First-principles data

gaseous CuCl(N2) (name: chloro(dinitrogen)copper) was studied in ωB97X-D3(BJ), where its Hirshfeld partial charge on copper equals 0.36 e, its Hirshfeld partial charge on chlorine equals -0.44 e and its Hirshfeld charge on the dinitrogen ligand equals 0.07 e.
the reaction CCHCHCHC(C)CHC* → CCHC(C)CHCHCC* + H* on Ru(0001) precovered with 2.0 CN per nm² (1.02 nm² cell) was studied in harmonic transition-state theory on rev-vdW-DF2 (remark: this method missed its lab check on clean surfaces' barriers), where its log₁₀ of the forward rate constant k_f (s⁻¹) at 200 °C equals -0.8, its log₁₀ of the forward rate constant k_f (s⁻¹) at 300 °C equals 1.8, its log₁₀ of the forward rate constant k_f (s⁻¹) at 400 °C equals 3.5 and its log10 of the reverse reaction rate per site in s⁻¹ at unit coverages and 300 °C equals 4.0.
Within HSE06 (partly with r2SCAN force constants) + T-matrix and Boltzmann transport, Ca_Si in zinc-blende GeSi [F-43m] (chemically ordered cell, 1E20 defects/cc, each of charge -2, Ca relaxes away from the substitutional site, carrier scattering of phonons omitted) (remark: the same calculation in r2SCAN missed its lab check on dopants that give free carriers; from a small supercell, whose images affect the defect strongly; the real, disordered material conducts heat much less well) is found to have a mean phonon-defect scattering rate τ⁻¹ at 0.5 THz from the force-constant perturbation V_K alone of 0.067 ns⁻¹, a mean phonon-defect scattering rate τ⁻¹ at 1 THz from the force-constant perturbation V_K alone of 1.3 ns⁻¹, a mean phonon-defect scattering rate τ⁻¹ at 1.5 THz from the force-constant perturbation V_K alone of 12 ns⁻¹, a mean phonon-defect scattering rate τ⁻¹ at 2 THz from the force-constant perturbation V_K alone of 210 ns⁻¹, a mean phonon-defect scattering rate τ⁻¹ at 3 THz from the force-constant perturbation V_K alone of 130 ns⁻¹ and a mean phonon-defect scattering rate τ⁻¹ at 4 THz from the force-constant perturbation V_K alone of 98 ns⁻¹.
A surface Co atom (bonded to 9 Co, and to C of the adsorbate; 0.1 Å above the adsorbate-free surface's top heavy atom) beside reacted MgCp2 (split into C5H5Mg (on Co) and C5H5 (on Co)) on bare Co(0001) surface (adsorbed at an areal density of 1.19/nm²) was studied in PBEsol ΔSCF on r2SCAN+rVV10 geometries (remark: its lab check passed, but had no case like this; its calibration, in a metal, may not carry over; other products may be lower; about the mean of a spin-split line), where its Co 2p3/2 BE (vs. E_F, one-point calibration to experiment) equals 778.22 eV.
Within r2SCAN-D4//PBE0-D3(BJ), gaseous Mo(NH2)4 is found to have a singlet–triplet gap, E(triplet) − E(singlet) of 12.7 kJ/mol.
Within LC-ωPBE-D3(BJ)/SMD//B3LYP-D4 with no outer waters, WO2(OH)2(H2O)2 + C2H6O2 = WO2(C2H5O2)(OH)(H2O) + 2 H2O (aqueous) (ligand, in any protonation state: ethylene glycol) (remark: not checked against measurements, and ωB97M-V/SMD's mean absolute error on binding constants is 8.1 log units) is found to have a log10(K_eq) at T = 25 °C of 3.8.
one Rh atom on free-standing graphene with a hexavacancy (one ring removed) was studied in r2SCAN+rVV10 (remark: this method missed its lab check), where its adsorption energy at the most stable site, relative to the isolated atom (positive = bound) equals 7.12 eV, its most favorable site energy measured from bulk rhodium equals -1.33 eV and its ΔE at the most stable site, relative to an adatom on the defect-free sheet equals -5.73 eV.
Within r2SCAN+rVV10, a free-standing (110) film of 10 cation layers cut from rock salt (Fm-3m) MgO (2×2 cell, with 5 H2O taken up on each face per 50 Å² cell) (remark: not checked against measurements; some molecules are loosely bound and turn easily; sensitive to the arrangement of H; the k-mesh can miss a band edge) is found to have an ionization energy averaged over both surfaces of 6.70 eV, an electron affinity E_vac − E_C (avg. of both sides) of 1.45 eV and a calculated E_g (counting any surface states) of 5.25 eV.
the elementary step CH2C* + O* → CHC* + OH* on Pt(111) was studied in RPBE//rev-vdW-DF2, where its activation barrier with respect to the separately adsorbed reactants equals 1.48 eV.
Within rev-vdW-DF2, Si_N in free-standing monolayer h-BN (remark: the conduction band edge is a weakly bound state; such values missed their lab check) is found to have a (0/+) donor level below the conduction band of 4.56 eV and a (-/0) acceptor level below the conduction band of 1.99 eV.
Within r2SCAN+rVV10, a free-standing fluorite (Fm-3m) CeO2(111) slab with 4 cation layers (before adsorption) (remark: this method missed its lab check) is found to have a relative change in interlayer spacing from the bulk value for cation layers 1 and 2 (layer 1 at the surface, mean of the two faces) of -0.7 % and a relative change in interlayer spacing from the bulk value for cation layers 2 and 3 (layer 1 at the surface, mean of the two faces) of 0.1 %.
Within HSE06, w-AlN with 6.25% Si and 2.08% compensating vacancies on the cation sublattice (zero stress, one Al44Si3N48 special quasirandom structure (SQS)) (remark: not checked against measurements) is found to have an a lattice parameter of 3.096 Å and a c-axis lattice constant of 4.961 Å.
an added oxygen atom in amorphous Ta4N5 (in one cell, at the highest saddle of the easiest endless path, with nearby atoms Ta 1.96, Ta 2.05, Ta 2.11, N 2.15 Å away, without zero-point energy) was studied in PBEsol on rescaled r2SCAN geometries (remark: not checked against measurements; a most stable site has a host atom moved to another place, and a lower one may have been missed; for H in metallic glasses such barriers are mostly above the measured ones; a learned potential made the glass), where its activation energy of the diffusion coefficient equals 3.11 eV.
Within rev-vdW-DF2//r2SCAN+rVV10, the reaction [C5H7O2]* + Ru(PhEt)(Et-chd) → [C5H7O2]Ru(PhEt)* + Et-chd (Ru(PhEt)(Et-chd) = (1-ethyl-1,4-cyclohexadiene)(ethylbenzene)ruthenium) at a full inhibitor layer of acetylacetone (enol) (bound by Hacac + NH2* → C5H7O2* + NH3; 3.4 per nm²), less one molecule per cell, on a-Si3N4 with an areal density of 4.3 per nm² for NH2 and 4.3 per nm² for NH (1.16 nm² supercell) (remark: not checked against measurements; its edge-sharing tetrahedra may be unusually reactive; one patch of a glass that a learned potential made; the slab has a lower form) is found to have a ΔE_r for non-interacting reactants going to non-interacting products of 2.21 eV.
a polar Pca2_1 Hf0.5Zr0.5O2(001) slab between the Ti faces of two TiN(111) electrodes shorted together (8 cation planes thick, ordered alloy, rock-salt TiN strained to fit the film, abrupt single-domain model, polarization counted from cubic fluorite, polarized from bottom to top, with one O vacancy between cation planes 1 and 2 from the bottom, on a site that is threefold in the bulk, one per 79 Å², neutral cell) was studied in RPBE on r2SCAN+rVV10 geometries (remark: not checked against measurements; the film became distorted at an interface), where its vacancy formation energy E_f (O2 reference at 0 K, no correction) equals 5.23 eV.
Within r2SCAN+rVV10, HfO2:Ba (Pca2₁, 3.12% cation-site substitution, 1.56% of O sites vacant for charge balance) (ε_xx = ε_yy = +2% referred to the polar phase's (001) plane, this phase's own lowest-energy orientation, one SQS realization, Hf31BaO63) (remark: not checked against measurements) is found to have a ΔE relative to the polar Pca2_1 film of -16.8 meV per formula unit.
An O atom (bonded to 4 Zn; 3.80 Å from the defect) at interstitial H (charge +1; as a hydroxyl; nearest metals Zn at 2.4 Å, Zn at 2.5 Å, Zn at 2.6 Å, In at 2.8 Å and In at 3.6 Å) in amorphous In-Ga-Zn-O (In:Ga:Zn = 4:2:3) was studied in HSE06 on r2SCAN geometries (remark: such values missed their lab check; a learned potential made the glass; includes a lasting rearrangement of the glass), where its ¹⁷O QCC (C_Q) equals 2.09 MHz.
Migration of the fluorine interstitial in NTa [P-6m2] (highest saddle point for 3D diffusion, F coordinated by 3 N and 4 Ta, host N displaced from lattice sites) was studied in r2SCAN (remark: rough, from a coarse k-mesh), where its V_rel equals 11.4 Å^3.
Within ωB97M-V//PBE0-D3(BJ), the gas-phase reaction Mo(iPrCp)2H2 → Mo(iPrCp)2H + H (remark: not checked against measurements) is found to have a BDE_298 of 276.3 kJ/mol, a reaction Gibbs free energy at 298 K and 1 bar of 239 kJ/mol, a reaction Gibbs free energy at 500 K and 1 bar of 214 kJ/mol and a reaction Gibbs free energy at 700 K and 1 bar of 188 kJ/mol.
O on As's site in zinc-blende InAs [F-43m] (charge +1, no free-carrier scattering, 1e20 defects/cm³) was studied in r2SCAN + T-matrix and Boltzmann transport (remark: this method missed its lab check on dopants that give free carriers; the host's gap nearly or wholly closes in this functional; rough, as an atom is too loosely held to be harmonic), where its lattice thermal conductivity κ_L at 300 K in the mass-only approximation for defect scattering equals 21.7 W m⁻¹ K⁻¹.
reconstructed, F-bearing fluorinated monoclinic HfO2(-111) after substitution of F for O (4.6 O sites per nm², 2 F per site) (1.31 nm² surface cell) was studied in r2SCAN+rVV10 (remark: a rebuilt layer, which a real surface needn't reach), where its vacuum level offset between the modified and unmodified surfaces (modified minus unmodified), referenced to the bulk-like region of the slab equals -0.31 eV.
monoclinic (P21/c) HfO2 with Ca on 3.12% of the cation sites and compensating vacancies on 1.56% of the O sites (clamped to the polar phase's (001) plane at +3% biaxial strain, in its own lowest orientation, one quasi-random Hf31CaO63 cell) was studied in r2SCAN+rVV10, where its effective coordination number of Ca equals 5.9, its mean bond length at Ca sites equals 2.275 Å, its effective coordination number of Hf equals 6.6, its mean bond length at Hf sites equals 2.128 Å, its effective coordination number of O equals 3.4 and its mean bond length at O sites equals 2.132 Å.
Within rev-vdW-DF2, Al(C2H5)F2 on Al/Ni-terminated NiAl(110) (remark: this method missed its lab check on binding energies) is found to have an adsorption Gibbs free energy ΔG_ads(T, p) at T = 200 °C and p = 10 Pa, harmonic approximation of -0.44 eV, an adsorption Gibbs free energy ΔG_ads(T, p) at T = 300 °C and p = 10 Pa, harmonic approximation of -0.16 eV and an adsorption Gibbs free energy ΔG_ads(T, p) at T = 400 °C and p = 10 Pa, harmonic approximation of 0.11 eV.
Within transition-state theory on HSE06-D3(BJ)//r2SCAN+rVV10, the reaction [C2H5S]* + MoCl5 → Cl* + [C2H5S]MoCl4 at a full inhibitor layer of ethanethiol (bound by EtSH + OH* → C2H5S* + H2O; 4.5 per nm²), less one molecule per cell, on amorphous Al2O3 surface with an OH density of 7.2 nm⁻² (1.11 nm² supercell, gas pressure 10 Pa) (remark: not checked against measurements; from a constrained structure, not a true saddle; one patch of a glass that a learned potential made; the slab has a lower form; with estimated vibrations) is found to have a log₁₀ of the net reaction rate per surface site (s⁻¹) at 250 °C, side reactions ignored of 3.8, a log₁₀ of the net reaction rate per surface site (s⁻¹) at 400 °C, side reactions ignored of 3.2 and a log₁₀ of the net reaction rate per surface site (s⁻¹) at 550 °C, side reactions ignored of 2.4.
Within transition-state theory on RPBE//r2SCAN+rVV10, the etch step NF3(g) → F (on 2 Mo) + NF2 (near the surface, with no covalent bond to it) (NF3 breaking its N-F bond) on monolayer MoS2, with one top S in 16 missing (1.40 nm² surface cell) (remark: not checked against measurements; the path was followed in a higher electronic state) is found to have a log10(r/s⁻¹) for barrier crossing per vacant site from the gas at 1 Torr and 25 °C of -7.5, a log10(r/s⁻¹) for barrier crossing per vacant site from the gas at 1 Torr and 250 °C of -3.1 and a log10(r/s⁻¹) for barrier crossing per vacant site from the gas at 1 Torr and 600 °C of -0.5.
An O atom (neighbours Zn at 1.95 Å (which has 4 O), Zn at 1.96 Å (4 O), In at 2.07 Å (4 O); 2.32 Å from the defect) at an O vacancy (charge +1; the missing O was bonded to 1 In, 1 Ga and 2 Zn; nearest metals Ga at 1.8 Å, Zn at 1.9 Å, In at 2.5 Å, Zn at 2.8 Å and Ga at 3.6 Å) in amorphous InGaZnO4 (cooled at 3 K/ps) was studied in HSE06 on r2SCAN geometries (remark: not checked against measurements; a learned potential made the glass; it may ionize in a larger cell; this form is never the stable one in HSE06), where its contact hyperfine parameter for O-17 equals -80.0 MHz, its ¹⁷O HFC tensor principal value of least magnitude equals -66.0 MHz, its ¹⁷O hyperfine tensor eigenvalue of second-largest magnitude equals -67.0 MHz and its principal value of A(¹⁷O) with the largest magnitude equals -107 MHz.
Within HSE06 + Boltzmann transport with a constant mean free path, B6C3Nb7 [Cmmm] (r²SCAN geometry, a < c < b setting) (remark: the same calculation in r2SCAN missed its lab check; so anisotropic that a polycrystal's value can lie far from the mean) is found to have a Hall carrier density at 295 K from the absolute value of the average Hall coefficient of 0.922 ×10²² cm⁻³ and a Hall mobility at 295 K normalized to a 1 nm mean free path of 2.63 cm²/(V s).
Hf0.5Zr0.5O2:Bi (Pca2₁, 18.8% cation-site substitution, 4.69% of O sites vacant for charge balance) (at zero stress, single quasirandom Hf13Zr13Bi6O61 supercell without domain walls, tensor axes: 1 long axis, 3 along P (P = 0 in fluorite)) was studied in r2SCAN (remark: not checked against measurements; uncertain, as one strain is very soft), where its piezoelectric coefficient d33 equals 4.8 pm/V, its piezoelectric coefficient d31 equals 2.2 pm/V, its piezoelectric coefficient d32 equals -11.9 pm/V, its piezoelectric coefficient d15 equals -0.9 pm/V and its piezoelectric coefficient d24 equals 8.9 pm/V.
a two-atom system of uncharged Sc and Ni in free space (pair energy minus the sum of the isolated-atom energies, lowest state found) was studied in scalar-relativistic CCSD(T) (remark: not checked against measurements), where its potential energy of interaction with the atoms 0.6 Å apart equals 547.4 eV, its potential energy of interaction with the atoms 0.7 Å apart equals 295.3 eV, its potential energy of interaction with the atoms 0.8 Å apart equals 169.2 eV, its potential energy of interaction with the atoms 0.9 Å apart equals 101.0 eV, its potential energy of interaction with the atoms 1 Å apart equals 60.62 eV and its potential energy of interaction with the atoms 1.1 Å apart equals 35.59 eV.
Within TASK on r2SCAN geometries, InAs (F-43m) with Si on 3.12% of the As sites (5.6×10²⁰ cm⁻³) (periodic array of neutral dopants, at the undoped r2SCAN+rVV10 lattice, no spin-orbit coupling) (remark: not checked against measurements) is found to have a Fermi level penetration into the valence band (rigid bands of the pure host, same hole density) of 0.188 eV and a N(E_F) of the undoped host with rigid bands at the same hole concentration of 4.5e+21 per eV per cm³.
Antisite disorder in Al3Ir [P6_3/mmc] (long-range order parameter S = 0.75, with 1 fully ordered and 0 fully disordered, static lattice, directionally averaged) was studied in PBEsol + Kubo-Greenwood (remark: not checked against measurements; the perfect host distorts too; the lattice partly rebuilt itself on relaxing), where its ρ_0 equals 208 uOhm cm.
A surface N atom (bonded to 2 H, and to C of the adsorbate; accepting an H bond from O; 0.3 Å below the adsorbate-free surface's top heavy atom) beside reacted MeCHO (turned into C2H6NO (with NH2 from the slab, on Si)) on amorphous Si2N2O with 1.7 NH2, 3.4 OH and 3.4 NH per nm² (coverage 0.85 per nm²) was studied in r2SCAN ΔSCF on r2SCAN+rVV10 geometries (remark: its lab check passed, but had no case like this; one small patch, and a learned potential made the glass; the surface is metastable, as it has a lower form; other products may be lower), where its N 1s XPS peak position on a binding-energy scale zeroed at the adsorbate-free surface's vacuum level and calibrated with one measured line equals 404.17 eV, its N 1s core-level shift with respect to the substrate line equals 1.97 eV, its ΔBE_initial(N 1s) vs. substrate peak equals 1.05 eV and its final-state (screening) contribution to the N 1s binding energy shift from the substrate line equals 0.92 eV.